Simulation summary

At the DFT (PBEsol) level, TiPdCu (I4mm) (remark: without LO-TO splitting) shows a highest zone-center phonon of 253 cm⁻¹.